DFT results

formula	symmetry	case	method	remark	result
PdSc2Si2	C2/m, No. 12	uniaxial strain ∥ [001]: -1.2%	r²SCAN	-	energy difference ΔE with respect to the unstrained lattice 1.317 meV atom⁻¹; uniaxial stress (tension positive) -2.037 GPa
wurtzite InSb	P63mc, No. 186	uniaxial strain ∥ [0001]: +2.4%	r²SCAN	-	energy difference ΔE with respect to the unstrained lattice 4.639 meV atom⁻¹; uniaxial stress (tension positive) 1.796 GPa
Ir4Rh5Ni	P4/mmm	-1.5% uniaxial strain along [001]	MACE-MPA-0 (machine-learned potential)	-	energy difference ΔE with respect to the unstrained lattice 3.182 meV atom⁻¹; uniaxial stress (tension positive) -4.899 GPa
Nb2SeTe5Zr	P3m1, No. 156	ε_biax = +2.4% in the (0001) plane	rev-vdW-DF2	doubtful	energy difference ΔE with respect to the unstrained lattice 10.07 meV atom⁻¹
Pt5Yb	Cm, No. 8	ε_biax = -1% in the (001) plane	GGA-PBEsol	doubtful	energy difference ΔE with respect to the unstrained lattice 3.661 meV atom⁻¹
Co5Zr	F-43m, No. 216	uniaxial strain ∥ [111]: -3.6%, transverse dimensions constant	GGA-PBEsol	-	energy difference ΔE with respect to the unstrained lattice 17.96 meV atom⁻¹; uniaxial stress (tension positive) -13.47 GPa
COSe	R3m	+1.5% biaxial strain in the (10-10) plane	SevenNet-l3i5+D3(BJ) (machine-learned potential)	-	energy difference ΔE with respect to the unstrained lattice 0.449 meV atom⁻¹; mean in-plane normal stress in the tension-positive convention 0.157 GPa
Al5CuRh4	P4/mmm, No. 123	ε_biax = -1.2% in the (001) plane	r²SCAN	-	energy difference ΔE with respect to the unstrained lattice 4.172 meV atom⁻¹; mean in-plane normal stress in the tension-positive convention -4.234 GPa
CdGa4P4S	R3m	+1.5% biaxial strain in the (10-10) plane	PET-OMAD-S (machine-learned potential)	-	energy difference ΔE with respect to the unstrained lattice 4.313 meV atom⁻¹; mean in-plane normal stress in the tension-positive convention 2.158 GPa
Al4SiSnTe2	I-4, No. 82	ε_biax = -1% in the (001) plane	GGA-PBEsol	-	energy difference ΔE with respect to the unstrained lattice 1.415 meV atom⁻¹; mean in-plane normal stress in the tension-positive convention -0.784 GPa
Ti2InN	P63/mmc	+1.5% biaxial strain in the (0001) plane	PET-OMAD-S (machine-learned potential)	-	energy difference ΔE with respect to the unstrained lattice 4.539 meV atom⁻¹; mean in-plane normal stress in the tension-positive convention 3.388 GPa
monoclinic Ba2BiO6Ta	-	ε_biax = -3% in the (010) plane	MACE-MPA-0 (machine-learned potential)	-	energy difference ΔE with respect to the unstrained lattice 22.47 meV atom⁻¹; mean in-plane normal stress in the tension-positive convention -7.663 GPa
Cd2Hg2S2Se3Zn	Cm, No. 8	ε_biax = +2% in the (100) plane	GGA-PBEsol	-	energy difference ΔE with respect to the unstrained lattice 4.785 meV atom⁻¹; mean in-plane normal stress in the tension-positive convention 1.548 GPa
wurtzite ZnO	P63mc	+1.5% shear strain between [11-20] and [1-100]	PET-MAD-S 1.6 (machine-learned potential)	-	energy difference ΔE with respect to the unstrained lattice 0.336 meV atom⁻¹; shear stress τ 0.596 GPa
Mg2PbSn2Te5	I4mm, No. 107	uniaxial strain ∥ [110]: +1%	GGA-PBEsol	-	energy difference ΔE with respect to the unstrained lattice 1.012 meV atom⁻¹; uniaxial stress (tension positive) 1.078 GPa
D022 Al3Nb	-	ε_biax = +2% in the (110) plane	PET-OMAD-S (machine-learned potential)	-	energy difference ΔE with respect to the unstrained lattice 10.36 meV atom⁻¹; mean in-plane normal stress in the tension-positive convention 5.181 GPa
Cl6KNaSr2	R3, No. 146	ε_biax = -0.8% in the (10-10) plane	GGA-PBEsol	-	energy difference ΔE with respect to the unstrained lattice 0.429 meV atom⁻¹; mean in-plane normal stress in the tension-positive convention -0.212 GPa
As3B2Ga	P63mc, No. 186	ε_biax = +1% in the (0001) plane	r²SCAN	-	energy difference ΔE with respect to the unstrained lattice 2.576 meV atom⁻¹; mean in-plane normal stress in the tension-positive convention 2.504 GPa
FeGaO4	I41md	+0.8% biaxial strain in the (001) plane	CHGNet 0.3.0 (machine-learned potential)	-	energy difference ΔE with respect to the unstrained lattice 0.653 meV atom⁻¹; mean in-plane normal stress in the tension-positive convention 1.199 GPa
1T-PtS2	-	under +1.12% shear between [1-100] and [0001]	GFN1-xTB (tight binding)	doubtful: it relaxed to a cell whose proportions differ from the given one's by over 8%	energy difference ΔE with respect to the unstrained lattice -50.81 meV atom⁻¹; shear stress τ 1.153 GPa
Fe3Sn2	R-3m, No. 166	ε_biax = -3% in the (0001) plane	MACE-MPA-0 (machine-learned potential)	-	energy difference ΔE with respect to the unstrained lattice 22.15 meV atom⁻¹; mean in-plane normal stress in the tension-positive convention -8.276 GPa
CCr2Mo	Cmcm, No. 63	uniaxial strain ∥ [100]: -1.5%	PET-OMat-S (machine-learned potential)	-	energy difference ΔE with respect to the unstrained lattice 2.079 meV atom⁻¹; uniaxial stress (tension positive) -4.313 GPa
Ga2Te5	Cmc21, No. 36	uniaxial strain ∥ [100]: -0.8%	PET-MAD-S 1.6+D3(BJ) (machine-learned potential)	-	energy difference ΔE with respect to the unstrained lattice 0.343 meV atom⁻¹; uniaxial stress (tension positive) -0.442 GPa
Al4Rh2Ru	R3m, No. 160	ε_biax = +2% in the (0001) plane	HSE	-	energy difference ΔE with respect to the unstrained lattice 10.17 meV atom⁻¹; mean in-plane normal stress in the tension-positive convention 5.300 GPa
C8H9NSe	P-1, No. 2	ε_biax = +1.5% in the (001) plane	PET-OMat-S+D3(BJ) (machine-learned potential)	-	energy difference ΔE with respect to the unstrained lattice 0.111 meV atom⁻¹; mean in-plane normal stress in the tension-positive convention 0.114 GPa
In6O8TaV	Pmm2, No. 25	ε_biax = +1.6% in the (001) plane	GGA-PBEsol	-	energy difference ΔE with respect to the unstrained lattice 1.503 meV atom⁻¹; mean in-plane normal stress in the tension-positive convention 0.855 GPa
Ti4SnS10	C2/m	+3.6% biaxial strain in the (001) plane, other dimensions held	r²SCAN+D3(BJ)	-	energy difference ΔE with respect to the unstrained lattice 15.71 meV atom⁻¹; mean in-plane normal stress in the tension-positive convention 3.417 GPa
ordered GaI0.5Br0.5	C2/m, No. 12	-2.4% biaxial (001) strain at constant perpendicular cell length	r²SCAN+D3(BJ)	-	energy difference ΔE with respect to the unstrained lattice 8.346 meV atom⁻¹; mean in-plane normal stress in the tension-positive convention -1.591 GPa
beta-HgS	F-43m	+1.5% biaxial strain in the (001) plane, other dimensions held	MACE-MPA-0 (machine-learned potential)	-	energy difference ΔE with respect to the unstrained lattice 3.733 meV atom⁻¹; mean in-plane normal stress in the tension-positive convention 1.421 GPa
TiTaCo	Fmmm	+1.5% biaxial strain in the (010) plane	EAM (force field)	-	energy difference ΔE with respect to the unstrained lattice 4.465 meV atom⁻¹; mean in-plane normal stress in the tension-positive convention 2.994 GPa
Pb5SnSe6	P-3m1	+1% biaxial strain in the (11-20) plane	GFN1-xTB (tight binding)	-	energy difference ΔE with respect to the unstrained lattice 2.730 meV atom⁻¹; mean in-plane normal stress in the tension-positive convention 1.695 GPa
Al4Co5Ti3	Pmm2, No. 25	ε_biax = +3% in the (010) plane	EAM (force field)	doubtful: it relaxed to a cell whose proportions differ from the given one's by over 8%	energy difference ΔE with respect to the unstrained lattice 11.72 meV atom⁻¹; mean in-plane normal stress in the tension-positive convention 3.740 GPa